Crystal, Symmetry, Theory, Result
LBO (LiB3O5), -, r²SCAN, "2p orbital population per B atom (occupied states) 1.1; boron 2p band centre (filled states only, valence band top at zero) -5.06 eV; 2p orbital population per O atom (occupied states) 4.9; oxygen 2p band centre (filled states only, valence band top at zero) -3.11 eV"
SeOCl2, P21/c, r2SCAN+rVV10, "4p orbital population per Se atom (occupied states) 2.3; selenium 4p band centre (filled states only, valence band top at zero) -4.36 eV; 3p orbital population per Cl atom (occupied states) 5.2; chlorine 3p band centre (filled states only, valence band top at zero) -1.40 eV; 2p orbital population per O atom (occupied states) 4.7; oxygen 2p band centre (filled states only, valence band top at zero) -2.29 eV"
Rh2PdSb, P4/mmm, r²SCAN, 5p orbital population per Sb atom (occupied states) 3.0; barycentre of the filled part of the Sb 5p band referenced to the Fermi energy -5.14 eV
ZrZn2Ge, I4/mmm, r²SCAN, 4d orbital population per Zr atom (occupied states) 3.7; barycentre of the filled part of the Zr 4d band referenced to the Fermi energy -1.90 eV; 3d orbital population per Zn atom (occupied states) 9.9; barycentre of the filled part of the Zn 3d band referenced to the Fermi energy -7.43 eV; 4s orbital population per Ge atom (occupied states) 1.4; barycentre of the filled part of the Ge 4s band referenced to the Fermi energy -8.41 eV